DFT results

EAM (force field) gives the Zr-Fe-Cu compound Zr₄FeCu₃ (space group P4/mmm) an incompressibility of 118 GPa.
DFT (PBEsol) gives YNp₃Sb₄ (yttrium neptunium antimonide) (space group Pm-3m) an incompressibility of 68 GPa.